{"compound": "Ge_DB (three Ge neighbors) in the vicinity of the interface between N-containing GeO2 and Ge(001)", "system": "0.9 Å into the Ge from interface 1", "method": "hybrid DFT (HSE06)", "remark": "one site in one model; one charge is only metastable; this method failed its lab check on Si and SiC", "vertical CTL (+1 → 0) referenced to the Ge VBM [eV]": -0.19, "E_relax after vertical transition (+1 → 0) [eV]": 0.25, "mass-weighted displacement ΔQ between charge states +1 and 0 [amu^½ Å]": 4.1}